DFT results

crystal	space group	case	method	remark	result
bare β-Ga2O3(010)	-	etch step *GaBr2 + HBr(g) → *GaBr2-Br + H (on 1 O) (HBr splitting its H-Br bond; once the site has reacted with 2 HBr), 1.37 nm² cell	RPBE//r2SCAN+rVV10	not checked against measurements; the surface is metastable, as it has a lower form	energy of adsorption before reaction (negative = favourable) 0.13 eV
Ru(0001)-(2×2) with 0.25 ML of O in hcp sites	-	C atom (bonded to 3 H and Hf) of intact adsorbed Hf(MeCp)2Me(OMe), areal coverage of 0.57 per square nanometer	RPBE ΔSCF on r2SCAN+rVV10 geometries	not checked against measurements; at best metastable, as a reacted form is lower	core-level C 1s binding-energy shift (relative to C bonded to 3 H and Hf in gaseous Hf(MeCp)2Me(OMe), after adding the adsorbate-free surface's work function) -0.51 eV
amorphous In-Ga oxide (In:Ga = 2:1)	-	O atom (bonded to 3 In and 1 Ga; 3.90 Å from the defect) at an O vacancy (charge +2; the missing O was bonded to 2 In and 1 Ga; nearest metals Ga at 2.0 Å, In at 2.2 Å, In at 2.6 Å, In at 3.0 Å and Ga at 3.4 Å)	LAK on r2SCAN geometries	such values missed their lab check; a learned potential made the glass	C_Q(¹⁷O) -2.29 MHz
elementary step SiHOC(CH₃)(CHC(CH₃)(O))(ads) → acac(ads) + SiH(ads) on the Pt(111) surface	-	acac: acetylacetonate	harmonic transition-state theory on rev-vdW-DF2	this method missed its lab check on barriers	decadic logarithm of the forward rate coefficient in s⁻¹ at 200 °C 3.7; decadic logarithm of the forward rate coefficient in s⁻¹ at 300 °C 5.5; decadic logarithm of the forward rate coefficient in s⁻¹ at 400 °C 6.7; log10 of the reverse rate coefficient in s⁻¹ per surface site at 300 °C, for unit coverages of the reacting species 11.2
4H-silicon carbide	P6₃mc	F interstitial neighboring vanadium incorporated on the Si sublattice, 4H polytype, charge -2, spin 1, on the hexagonal site of Si, about Cs symmetry, nucleus: Si with 4 C at 1.81 to 1.91 Å, 3.1 Å from the atom with the most spin, mean of 2 alike	r2SCAN on HSE06 geometries	-	∫(ρ↑ − ρ↓) dV over the atom's Voronoi cell 0.007 electrons
β-Si3N4(10-10) with 4.5 NH2 and 4.5 NH per nm², after adsorbing 1.5 HF per nm²	-	1.32 nm² cell	r2SCAN+rVV10	-	q_Si from Bader analysis before modification, averaged over surface Si that will bond to 1 added F 3.21 e; mean QTAIM (Bader) atomic charge of surface Si in the modified surface, 1 added F attached 3.26 e; ⟨d(Si–N)⟩ of the intact back bonds before modification for surface Si bonded to 1 of the added F atoms 1.733 Å; average length of the unbroken Si–N back bonds after surface modification, for surface Si atoms with 1 added F attached 1.708 Å
Si dangling bond (backed by three C) with added SH near the interface of Al2O3 on 4H-SiC(0001)	-	0.9 Å deep in 4H-SiC, interface 1, Si-face (0001) 4H-SiC/Al₂O₃	HISS	one site in one model; a lower structure may be missing; the passivant also bonds to other atoms; the passivant doesn't stay bonded at the defect; the defect moves or rebonds away from this site; a nearby site is lower; a lower state of another sort isn't counted; its depth differs with its charge; the same calculation in HSE06 missed its lab check	defect level (+2/0) above EV of 4H-SiC 0.91 eV
exchange reaction ZrF₄(g) + TiCl₄(g) → ZrClF₃(g) + TiCl₃F(g)	-	-	collision-limit rate theory on r2SCAN-D4//ωB97X-D3(BJ)	not checked against measurements; no saddle was found, and the real rate may be far lower	decadic logarithm of an upper limit on the reaction rate constant in cm³ per molecule per second at 100 °C in the high-pressure limit -9.6; decadic logarithm of an upper limit on the reaction rate constant in cm³ per molecule per second at 200 °C in the high-pressure limit -9.6; decadic logarithm of an upper limit on the reaction rate constant in cm³ per molecule per second at 300 °C in the high-pressure limit -9.6; decadic logarithm of an upper limit on the reaction rate constant in cm³ per molecule per second at 400 °C in the high-pressure limit -9.5
an O vacancy near the interface of HfO2 on GaN(0001)	-	0.8 Å into the amorphous HfO2 from interface 1, the Ga face, (0001), of GaN against HfO2, at a site bonded to 1 Ga + 2 Hf, Fermi level at the VBM of GaN, against O2 molecules	HISS	one site in one model; not checked against measurements	formation energy (q = -1) 10.16 eV; formation energy (q = -2) 14.97 eV
ditungsten carbide	P-31m	vacancy-assisted Ga migration, substituting for W, as a complex with a vacant W site	r²SCAN	-	Bader charge on Ga at the saddle point 0.57 e; m_Ga at the TS 0 μ_B; transition-state relaxation volume -3.5 Å3; d_min(Ga-C) at the TS 2.13 Å; d_min(Ga-W) at the TS 2.60 Å
H-terminated Si₀.₅Ge₀.₅(100)-(2×1) with one H per dimer atom	-	etch step (*Si)Ge(OH)3 + H2O(g) + H2O(g) → *SiH + Ge(OH)4(g) + H2O(g) (H2O breaking the last Ge-Si back bond, with a second H2O as the proton's relay; once the site has reacted with 2 H2O), initial coordination shell of the reacting Ge: 3 O at 1.78, 1.79 and 1.80 Å plus 1 Si at 2.40 Å, scissile bond 2.40 Å, supercell area 1.22 nm²	rev-vdW-DF2//r2SCAN+rVV10	r2SCAN+rVV10 missed its lab check on barriers; may include the relief of strain in an etched pit; one random arrangement of the alloy; the relay never takes the proton	reverse barrier from the adsorbed products 1.84 eV
reaction Cu(hfac)(vtms)* → Cu(CF3C(O)CC(CF3)O)(vtms)* + H* on Al/Cu-terminated η2-CuAl(001) (axes b < c < a)	-	hfac: hexafluoroacetylacetonate, vtms: vinyltrimethylsilane, SiC5H12	RPBE//rev-vdW-DF2	this method puts whole depositions too far uphill	reaction energy E_rxn, non-interacting separate adsorbates 0.79 eV
Cu interstitial close to the Si(001)/Si₄O₅N₂ interface	-	0.0 Å into the Si from interface 2, bonded to 1 H + 1 N + 1 O + 2 Si at charge +1, Fermi level at the VBM of Si, against fcc Cu	r²SCAN	one site in one model; not checked against measurements	formation energy (q = +1) 1.23 eV
O_i near the SiO₂/GaN interfaces (polar faces of GaN)	-	0.2 Å into the GaN from interface 1, the Ga face, (0001), of GaN against SiO2, bonded to 2 Ga + 1 N at charge +2, bonded to 3 Ga at charge -2, Fermi level at the VBM of GaN, against O2 molecules	r²SCAN	one site in one model; not checked against measurements	formation energy (q = +1) 0.28 eV; formation energy (q = 0) 0.09 eV; formation energy (q = -1) 1.69 eV; formation energy (q = -2) 3.22 eV
amorphous phase of In-Ga-Zn-O with 3:2:1 cation stoichiometry	-	O atom (bonded to 2 In and 1 Ga at 1.84 to 2.13 Å), defect-free, melt-quenched sample 3	r2SCAN with semicore states	such values missed their lab check; a learned potential made the glass	C_Q(¹⁷O) 5.20 MHz
hexagonal La2O3	P-3m1	Hf on La's site next to Sr on La's site, charge +1, spin 1/2, about C1 symmetry, nucleus: Sr with 6 O at 2.41 to 2.76 Å, part of the defect, 5.46 Å from the atom with the most spin	HSE	a lower, rearranged state exists	⁸⁷Sr quadrupole coupling e²Qq/h 78.7 MHz; nuclear quadrupole coupling asymmetry η 0.21; ∫(ρ↑ − ρ↓) dV over the atom's Voronoi cell 0.000 electrons
a single In adatom at an A step (with a square microfacet) of Re(0001)	-	-	transition-state theory on r2SCAN+rVV10	this method missed its lab check on barriers	downhill hop rate across the step edge, per path, 25 °C 1.1e+09 s⁻¹; downhill hop rate across the step edge, per path, 100 °C 4.3e+09 s⁻¹; downhill hop rate across the step edge, per path, 250 °C 2e+10 s⁻¹; downhill hop rate across the step edge, per path, 400 °C 4.8e+10 s⁻¹
gas-phase protonolysis Al(N(CH₃)₂)3 + N₂H₄ → Al(N(CH₃)₂)2(NH₂NH) + HN(CH₃)₂	-	-	PW6B95-D3(BJ)//ωB97X-D3(BJ)	-	reaction enthalpy ΔHr (298 K) 1.4 kJ/mol
normal Al-O bond in the near-interface region of Al₂O₃ on In₀.₅Ga₀.₅As(110)	-	1.8 Å into the amorphous Al2O3 from interface 1, the upper (110) face of In0.5Ga0.5As against Al2O3, total charge 0, reaction: Al-O + H2 → Al-H + H-O	RPBE + transition-state theory with a kT/h prefactor	one path at one site in one model; may include a change elsewhere in the stack; no saddle lies above both ends; not checked against measurements	log10 kf (kf in s⁻¹, ZPE-corrected) at 125 °C 0.5; log10 kf (kf in s⁻¹, ZPE-corrected) at 400 °C 5.8
an O vacancy in amorphous In-Hf-Zn oxide (In:Hf:Zn = 3:1:2)	-	mean over sites	r2SCAN + transition-state theory	a learned potential made the glass; not checked against measurements; leaves out hops that are too fast for the theory, which lowers the mean	log10(rate/s⁻¹) at T = 250 °C, vacancy migration by the lowest-barrier single hop, charge +2 7.5; log10(rate/s⁻¹) at T = 400 °C, vacancy migration by the lowest-barrier single hop, charge +2 8.7
V_O in amorphous In-Ga-O (In:Ga = 1:2 at. ratio)	-	site mean	r2SCAN + transition-state theory	a learned potential made the glass; not checked against measurements; leaves out hops that are too fast for the theory, which lowers the mean	log10(rate/s⁻¹) at T = 100 °C, vacancy migration by the lowest-barrier single hop, charge +2 3.0; log10(rate/s⁻¹) at T = 250 °C, vacancy migration by the lowest-barrier single hop, charge +2 5.7; log10(rate/s⁻¹) at T = 400 °C, vacancy migration by the lowest-barrier single hop, charge +2 7.3
α-AlF₃(01-12) at its sixfold-coordinated site	-	top Al atom (originally bonded to 6 F) carrying 1 HCOO (the surface has 1 F fewer), lateral cell area of 1.92 nm²	r2SCAN+rVV10	-	Bader net atomic charge (NAC) of Al 2.65 e; Σq_Bader over the ligands -0.84 e; Al atom outward displacement -0.11 Å; shortest Al–surface bond length 1.79 Å; number of surface bonds retained by the Al atom 5
tungsten mononitride	Pm-3m	S interstitial (Sᵢ), S pushes one N aside and takes its lattice position, S₂ atmosphere at 1 bar, barring compound formation	PBEsol on rescaled r2SCAN geometries	not checked against measurements; the lowest interstitial has a host atom off its site, which may take a high barrier to reach; in the undisturbed crystal it would dissolve less, bind to vacancies more strongly and perhaps move faster	log₁₀ solubility of S (S/host atomic ratio) at 100 °C -32.6; log₁₀ solubility of S (S/host atomic ratio) at 400 °C -20.2; log₁₀ solubility of S (S/host atomic ratio) at 800 °C -14.4
wurtzite Al0.75Sc0.25N with As on 2.08% of the anion sites	-	stress-free, one quasi-random Al36Sc12N47As cell, uniform polarization reversal through the layered hexagonal structure	LDA	the same calculation in r2SCAN+rVV10 missed its lab check; real films switch at far lower fields	intrinsic coercive field from max. dE/dP along the path, forward switching 15.6 MV/cm; backward intrinsic coercive field (maximum-slope estimate from the switching path) 15.0 MV/cm